Simulation summary

Crystal, System, Functional, Remark, Stable charge with the Fermi level at the VBM of GaAs [e], Stable charge with the Fermi level at the CBM of GaAs [e]
near-interface V_Ga at Al2O3/Ga-terminated GaAs(001), "interface 1, upper (001) surface of GaAs, cation-terminated, adjoining Al2O3: site 0.8 Å within GaAs, bonded to 2 As + 2 O", DFT-r2SCAN, one site in one model; shallow levels aren't counted; includes a wider rearrangement of the stack, 1, -1